Calculated properties

When substitutional Si on the N site in AgNO$_{2}$ (space group No. 44) (1 out of 8) is calculated with rVV10, the ΔE$_{sub}$ is -2.93 eV.
When As substituting for S (next to 3 Mo) in TaMoS4 (space group P-6m2) (1 in 36) is calculated with PBE+D3(BJ), the ΔE$_{sub}$ is 1.87 eV.
When substitutional Sn on the Al site (site 3 of 3) in GaAl$_{3}$B$_{2}$N$_{6}$ (space group No. 8) (1 out of 9) is calculated with PET-OMat-S+D3(BJ) (machine-learned potential), the ΔE$_{sub}$ is 4.63 eV.
We ran PET-MAD-S 1.6 (machine-learned potential) on substitutional Hf on the Ti site (site 2 of 2) in Ti$_{2}$IrPtSi$_{4}$ (space group No. 6) (1 out of 8) and found that its ΔE$_{sub}$ is 0.27 eV.
We ran r2SCAN meta-GGA on Cd substituting for Al (site 2 of 3) in MoAl2 (space group Cmmm) (1 in 36) (remark: doubtful) and found that its ΔE$_{sub}$ is 1.62 eV.
When substitutional I on the S site (site 3 of 4) in NbW$_{2}$S$_{4}$Se$_{2}$ (space group No. 8) (1 out of 12) is calculated with PET-MAD-S 1.6 (machine-learned potential) (remark: doubtful: it includes the strain energy of another functional's geometry), the ΔE$_{sub}$ is 1.42 eV.
We ran rSCAN on substitutional Se on the As site in NaMgAs (space group No. 129) (1 out of 8) (remark: doubtful: it includes the strain energy of another functional's geometry) and found that its ΔE$_{sub}$ is 0.20 eV.
When substitutional Bi on the S site (site 6 of 8) in NbWMo$_{2}$S$_{8}$ (space group No. 1) (1 out of 16) is calculated with PBE+D3(BJ), the ΔE$_{sub}$ is 2.12 eV.
When Ru substituting for Ni in Co3NiSi8 (space group Pm-3m) (1 in 4) is calculated with r2SCAN meta-GGA (remark: doubtful: it includes the strain energy of another functional's geometry), the ΔE$_{sub}$ is 0.75 eV.
When Si substituting for N (site 3 of 3) in Sc4AlN5 (space group R-3m) (1 in 20) is calculated with SevenNet-0+D3(BJ) (machine-learned potential), the ΔE$_{sub}$ is 7.24 eV.
When substitutional Cl on the O site (6-fold site) in tetragonal perovskite KNbO$_{3}$ (1 out of 24) is calculated with r2SCAN+D3(BJ)-ATM, the ΔE$_{sub}$ is 2.97 eV.
When Nb substituting for W in WVS4 (space group P-6m2) (1 in 4) is calculated with vdW-DF-C09 (remark: doubtful: it includes the strain energy of another functional's geometry), the ΔE$_{sub}$ is -0.69 eV.
When In substituting for Al (site 7 of 8) in ScHf3Al12 (space group P4mm) (1 in 24) is calculated with DFT (PBE), the ΔE$_{sub}$ is 0.51 eV.
We ran SevenNet-0+D3(BJ) (machine-learned potential) on substitutional Cl on the O site (4-fold site) in yavapaiite-type BaGeP$_{2}$O$_{8}$ (1 out of 24) and found that its ΔE$_{sub}$ is 2.60 eV.
When Si substituting for C (site 1 of 2) in HfTa2C3 (space group Immm) (under -1.5% of biaxial strain in the (001) plane ({110} on the underlying cubic axes), 1 in 15) is calculated with DFT (PBEsol) (remark: doubtful: it includes the strain energy of another functional's geometry), the ΔE$_{sub}$ is 4.29 eV.
We ran LAK on a Si substitutional in simple cubic Ge (1 out of 32) (remark: doubtful: it includes the strain energy of another functional's geometry) and found that its ΔE$_{sub}$ is 0.77 eV.